r2SCAN+rVV10 shifted to the HSE06 gap run on C21H36O8 (space group P1, No. 1) finished: refractive index at 589 nm (at 39° from b) = 1.55, refractive index at 589 nm (at 37° from c) = 1.59, refractive index at 589 nm (at 32° from a) = 1.63
r2SCAN shifted to the HSE06 gap run on CdLa2O2S2 (space group P4_2/nmc, No. 137) finished: refractive index at 589 nm (across c) = 2.40, refractive index at 589 nm (along c) = 2.36
r2SCAN+rVV10 shifted to the HSE06 gap run on C12H11Cl2N5O2 (space group P-1) finished: refractive index at 589 nm (at 44° from c) = 1.60, refractive index at 589 nm (at 35° from b) = 1.81, refractive index at 589 nm (at 46° from a) = 2.06
r2SCAN+rVV10 shifted to the HSE06 gap run on VAg3Te4 (space group Pmn2_1, No. 31) finished: refractive index at 589 nm (along a) = 3.59, refractive index at 589 nm (along b) = 4.03, refractive index at 589 nm (along c) = 3.32